DFT results

hexagonal ordered MnSe0.5Te0.5 (P-6m2), -3.6% uniaxial deformation along [0001]
functional: DFT (PBEsol)
remark: doubtful
density of states within about 0.2 eV of the Fermi energy: 0.320 states/eV per atom